DFT-LDA gives Be/Ge co-doped zinc-blende AlN (16.7% Be and 16.7% Ge, as fractions of cation sites) (unstressed, disorder represented by a single Al32Be8Ge8N48 quasirandom cell) (remark: not checked against measurements) a relative energy (wurtzite phase = 0) of 7.4 meV per formula unit.